{"compound": "clean Si-Co-Si trilayer-terminated CoSi₂(111)", "system": "surface Si atom (bonded to 3 Co and 3 Si, and to C of the adsorbate; 0.1 Å below the adsorbate-free surface's top heavy atom) beside intact adsorbed CF3, coverage 0.91 per nm²", "method": "r2SCAN+rVV10", "remark": "at best metastable, as a reacted form is lower", "shortest bond length Si-Co [Å]": 2.30, "longest bond length Si-Co [Å]": 2.31, "shortest bond length Si-Si [Å]": 2.56, "longest bond length Si-Si [Å]": 2.57, "bond length Si-C (to the adsorbate) [Å]": 1.96}